{"formula": "gaseous FeCp(CO)2⁻", "case": "singlet, anion of: dicarbonyl(cyclopentadienyl)iron", "xc": "B2GP-PLYP-D3(BJ)//ωB97X-D3(BJ)", "remark": "the triplet is spin-contaminated, so the true gap may differ much", "relative electronic energy of the triplet (singlet = 0) [eV]": 2.99}
{"formula": "rutile-type TiO2", "case": "coherent (111) epilayer on RhO2 substrate, SG C2/m", "xc": "r2SCAN+rVV10", "remark": "not checked against measurements; its symmetry isn't settled", "elastic strain energy relative to the stress-free state [meV per formula unit]": 25.4, "mean biaxial stress (negative if compressive) [GPa]": -4.6, "εin-plane imposed through the basal lattice constant (tensile strain positive) [%]": -2.44, "εin-plane imposed through lattice constant c (tensile strain positive) [%]": 4.56}
{"formula": "gaseous NiOF", "case": "name: fluorooxonickel", "xc": "ωB97X-D3(BJ)", "Ni–O separation [angstrom]": 1.604, "Ni–F separation [angstrom]": 1.735, "F–Ni–O interatomic angle [deg]": 180}
{"formula": "H2 on the 0.5 ML threefold-O (2×1) precovered Mo(110) surface", "case": "intact molecule, surface coverage 0.89 nm^-2", "xc": "RPBE", "shortest interfacial H-Mo bond, adsorbate H to substrate Mo [angstrom]": 1.98}
{"formula": "hydroxylated α-cristobalite SiO2(101) (single silanols, 4.9 OH/nm²)", "case": "Cl atom (in Cl4HMoO; bonded to Mo; one of 4 alike) of the adsorbed product of the step O-H* + MoOCl4 → O-MoCl4(OH)*, adsorption density 0.61 nm⁻²", "xc": "r2SCAN ΔSCF on r2SCAN+rVV10 geometries", "remark": "not checked against measurements; the product may have lower forms", "Cl 2p3/2 binding energy shift relative to Cl bonded to Mo in gas-phase MoOCl4 [eV]": -1.26, "Cl 2p3/2 CLS in the initial-state approximation, relative to Cl bonded to Mo in isolated MoOCl4 molecules [eV]": -0.44, "screening term in ΔEB(Cl 2p3/2) relative to Mo-bound Cl in MoOCl4(g) [eV]": -0.82}
{"formula": "gas-phase ion-pair formation e⁻ + TiF4(py) → TiF4⁻ + pyridine⁺ + e⁻", "case": "py: pyridine", "xc": "B2GP-PLYP-D3(BJ)//ωB97X-D3(BJ)", "remark": "not checked against measurements", "0 K thermochemical threshold energy [eV]": 8.40}
{"formula": "4H-SiC", "sg": "P63mc", "case": "vacancy of C next to interstitial H, 4H polytype, charge 0, spin 1/2, on the quasi-cubic site of C, about Cs symmetry, nucleus: Si with 4 C at 1.87 to 1.90 Å, 3.02 Å from the atom with the most spin, mean of 2 alike", "xc": "PBEsol on HSE06 geometries", "Voronoi atomic spin population ρ [electrons]": 0.014}
{"formula": "HfZrO4", "sg": "Pc", "case": "Al on Hf's site next to F on O's site, polar orthorhombic phase, Hf and Zr in alternate (001) planes, charge 0, on the O site with 2 Hf at 2.04 to 2.13 Å and 1 Zr at 2.17 Å, atom: Al with 5 O at 1.89 to 1.98 Å and 1 F at 1.99 Å, part of the defect", "xc": "r2SCAN ΔSCF", "remark": "such values missed their lab check, which had only other elements", "Al 2p core-level binding energy shift relative to substitutional Al on the Hf site in charge state -1 [eV]": 0.32, "initial-state Al 2p binding-energy shift with respect to the Al_Hf defect with charge -1 [eV]": 0.24, "final-state relaxation contribution to the Al 2p BE shift (reference: Al on the Hf sublattice at charge -1) [eV]": 0.08}
{"formula": "cyclo[CCCHCHCH]* on Al/Sc-terminated Al3Sc(111)", "xc": "optB88-vdW//rev-vdW-DF2", "remark": "the same calculation in rev-vdW-DF2 missed its lab check", "E_f (vs. CH4(g), H2(g)) [eV]": 5.13}
{"formula": "the gas-phase dissociative electron attachment e⁻ + SiMe3(OAc) → SiMe3⁻ + OAc", "xc": "PBE0-D3(BJ)//ωB97X-D3(BJ)", "remark": "not checked against measurements", "0 K thermochemical threshold energy [eV]": 4.25}
{"formula": "fragmentation of surface-bound SiIN(C(CH3)(NCH3))(CH3) into SiI and N,N'-dimethylacetamidinate (Me-amd) adsorbates on MnP-type RhSi(011) with silicon termination (lattice constants b < a < c)", "case": "Me-amd: N,N'-dimethylacetamidinate", "xc": "harmonic transition-state theory on rev-vdW-DF2", "remark": "this method missed its lab check on barriers", "log10 k_fwd (s⁻¹) at 200 °C": 6.6, "log10 k_fwd (s⁻¹) at 300 °C": 7.7, "log10 k_fwd (s⁻¹) at 400 °C": 8.5}
{"formula": "second transition state in the aqueous cleavage of the Si-O bond of Si(CH3)3-OSiH3 (a cluster model of a low-k organosilicate) by NH2O⁻", "case": "3 further explicit waters, etchant at 1 mol/L, associative path; at this point: Si-O breaks", "xc": "B3LYP-D4/C-PCM", "Si-O bond distance (bond to the leaving group) [angstrom]": 2.332, "abs(ν_imag) [cm-1]": 89}
{"formula": "the reactant complex of the gas-phase addition MoO2Br2 + NH3 → MoO(NH2)(OH)Br2", "case": "singlet", "xc": "ωB97X-D3(BJ)", "H–N distance (bond broken in the reaction) [angstrom]": 1.02, "Mayer bond order (MBO) of the H–N bond cleaved during the reaction": 0.96, "d(Mo–N) for the bond formed by the reaction [angstrom]": 2.29, "Mayer bond order (MBO) of the Mo–N bond created during the reaction": 0.44, "d(H–O) for the bond formed by the reaction [angstrom]": 2.81, "Mayer bond order (MBO) of the H–O bond created during the reaction": 0.00}
{"formula": "an antiparallel bilayer of HfSe2 midway between AbC AcB and AbC BaC stacking", "case": "sites lettered from the bottom, anions in capitals, in an applied vertical field D/ε0, positive upward, atoms held fixed", "xc": "DFT-LDA", "remark": "not checked against measurements; rough where the gap nearly closes", "relative stacking energy in a -2 V/nm applied field (AbC AcB set to zero) [meV per unit cell]": 10.76, "relative stacking energy in a -1 V/nm applied field (AbC AcB set to zero) [meV per unit cell]": 11.51, "relative stacking energy in a -0.4 V/nm applied field (AbC AcB set to zero) [meV per unit cell]": 11.96, "relative stacking energy in a 0 V/nm applied field (AbC AcB set to zero) [meV per unit cell]": 12.25, "relative stacking energy in a 0.4 V/nm applied field (AbC AcB set to zero) [meV per unit cell]": 12.53, "relative stacking energy in a 1 V/nm applied field (AbC AcB set to zero) [meV per unit cell]": 12.94}
{"formula": "polar o-phase of Hf0.5Zr0.5O2 (Pca2_1) with Ge substituting 3.12% of the cations and 1.56% of the O sites left vacant without charge compensation", "case": "no applied stress, one SQS realization with cell contents Zr16Hf15GeO63", "xc": "HSE", "remark": "not checked against measurements", "one third of the trace of the static dielectric tensor at fixed strain": 23.1, "average high-frequency dielectric constant ε∞": 4.58, "εaa(0) at fixed strain, a being the long axis": 20.9, "ε22^S (static)": 24.2, "static dielectric tensor component ε33 at fixed strain, with 3 along the polar axis c": 24.3}
{"formula": "O-site vacancy in an amorphous InGaZnO4 model cooled at 3 K/ps", "case": "168-atom supercell, sample 6", "xc": "HSE", "remark": "a learned potential made the glass; not checked against measurements; the RPA puts such levels lower in energy", "+2/0 transition level depth below the conduction band edge, from the global-minimum site of each charge state [eV]": -0.28}
{"formula": "dangling bond on a silicon atom with two nitrogen and one oxygen nearest neighbors, in the vicinity of the Si2N2O/Si(001) interface", "case": "3.4 Å into the amorphous Si2N2O from interface 2, total charge 0, reaction: Si• + H2O → Si-OH + H", "xc": "HISS", "remark": "one path at one site in one model; the bonds that change differ from those named; the released atom ends up bonded, not free; not checked against measurements", "apparent activation energy relative to the separated neutral dangling bond and gas-phase H2O [eV]": 1.55}
{"formula": "Cl/Si(100)-(2×1) at one Cl per dimer atom", "case": "reaction MoO2Cl2 → MoOCl* + O* + Cl* (in which further bonds part too, opening one of the surface's Si-Si bonds, with one of its O inserted into a bond of the surface), A = 1.18 nm², P = 10 Pa", "xc": "transition-state theory on optB88-vdW//r2SCAN+rVV10", "remark": "r2SCAN+rVV10 missed its lab check on sticking probabilities; a lower path may exist; a structure isn't fully relaxed; its electronic state is in doubt; other bonds change too; the product can fall back, so it assumes a further step that takes 1 s; the saddle may be that of another motion; with estimated vibrations", "lg(r_net / s⁻¹) per site, competing pathways excluded, T = 150 °C": -27.5, "lg(r_net / s⁻¹) per site, competing pathways excluded, T = 250 °C": -24.9, "lg(r_net / s⁻¹) per site, competing pathways excluded, T = 350 °C": -23.1, "lg(r_net / s⁻¹) per site, competing pathways excluded, T = 450 °C": -21.8}
{"formula": "bare alpha-Al2O3 (0001)", "case": "surface O atom (bonded to Al, and to Hf of the adsorbate; 2.1 Å above the adsorbate-free surface's top heavy atom) beside the adsorbed product of the step HfCl3* → HfCl2* + Cl* (earlier: HfCl4 dissociates at its bond to Cl), adsorption density 0.73 nm⁻²", "xc": "r2SCAN+rVV10", "remark": "the product may have lower forms", "r(O-Al) [angstrom]": 1.75, "surface–adsorbate O–Hf bond length [angstrom]": 1.91}
{"formula": "melt-quenched MoO2 interlayer about 7 Å thick between bcc Mo(110) electrodes", "case": "average over 3 small realizations, bottom layer first, close-packed rows parallel", "xc": "r2SCAN + Landauer transport", "remark": "this method missed its lab check on sharp joins of pure metals; a learned potential made the glass; the film has reacted with the leads", "RA [fΩ m²]": 8.73}
{"formula": "aq. H2O2 oxidation of Ge(SiH3)(OH)2-SiH3 (Ge-Si bond, SiGe cluster model)", "case": "1 further explicit water, etchant at 1 mol/L, multistep oxidation", "xc": "ωB97M-V/C-PCM//B3LYP-D4", "remark": "this method missed its lab check", "Gibbs free energy change from the separated reactants to the product complex at 25 °C [kJ mol⁻¹]": -444.8}
{"formula": "B substituting for Si at the (211) twin boundary in C11b MoSi2", "case": "one solute atom per 0.85 nm²", "xc": "RPBE", "remark": "not checked against measurements", "minimum segregation energy over all sites, relative to a substitutional site in bulk MoSi2 (negative if bound) [eV]": -1.01}
{"formula": "a-Ta2O5 with a surface OH coverage of 4.7 per nm²", "case": "reaction C3H9OSi* + H2O → C3H10OSi + OH* at a full inhibitor layer of (dimethylamino)trimethylsilane (bound by SiMe3(NMe2) + H* → SiC3H9* + C2H7N; 3.9 per nm²), A = 1.27 nm², P = 10 Pa", "xc": "transition-state theory on HSE06-D3(BJ)//r2SCAN+rVV10", "remark": "r2SCAN+rVV10 missed its lab check on layers' densities and losses; one patch of a glass that a learned potential made; the loss may only thin the layer; the slab has a lower form", "lg(r_net / s⁻¹) per site, competing pathways excluded, T = 150 °C": -1.6, "lg(r_net / s⁻¹) per site, competing pathways excluded, T = 250 °C": -1.0, "lg(r_net / s⁻¹) per site, competing pathways excluded, T = 350 °C": -0.6, "lg(r_net / s⁻¹) per site, competing pathways excluded, T = 450 °C": -0.3}
{"formula": "polar orthorhombic (Pca21) ZrO2 with Y on 6.25% of the cation sites and compensating vacancies on 1.56% of the O sites", "case": "(001) film at -2% biaxial strain, one quasi-random Zr30Y2O63 cell, single domain, axis 1 the long one and 3 along the polarization as counted from fluorite", "xc": "r2SCAN+rVV10", "remark": "not checked against measurements; functionals disagree widely", "e33 piezoelectric coefficient [C/m2]": -0.95}